DFT results

r2SCAN meta-GGA run on manganese aluminum germanide Mn3Al9Ge (P6_3/mmc) finished: field gradient Vzz (Mn) = 1.85 ×10²¹ V/m², field gradient's asymmetry (Mn) = 0.83, quadrupole coupling size (Mn) = 14.7 MHz, highest NQR line (Mn) = 4.00 MHz, field gradient Vzz (Ge) = -13.4 ×10²¹ V/m², field gradient's asymmetry (Ge) = 0.00